[DFT-LDA] BaSO4 [I41/amd]: ΔEf = -2.52 eV per atom [experiment: BaSO4 (Pnma): formation enthalpy -1473.2 kJ/mol (298 K)]
[SCAN] Hf₂C [Fd3̄m] (remark: doubtful: it includes the strain energy of another functional's geometry): ΔEf = -0.77 eV per atom
[PET-OMat-S (machine-learned potential)] SnPb₅C₂ [I4̄]: ΔEf = 0.93 eV per atom
[AM05] NaMgAs [F-43m]: ΔEf = -0.49 eV per atom